Simulation summary

ruthenium (0001) bearing a complete H adlayer in the fcc positions, surface Ru atom (bonded to 3 H and 9 Ru, and to Si of the adsorbate; 0.1 Å above the adsorbate-free surface's top heavy atom) beside intact adsorbed SiH3(NEt2), surface concentration Γ = 0.99 nm⁻²; r2SCAN+rVV10; minimum Ru–H bond length 1.87 Å; maximum Ru–H bond length 1.93 Å; lower end of the Ru–Ru bond-length range 2.65 Å; length of the longest ruthenium–ruthenium bond 2.75 Å; d(Ru–Si_ads) 2.90 Å